DFT results

Li2SnSiS4 [#8] / r2SCAN+rVV10 / formation energy from the elements: -1.02 eV atom⁻¹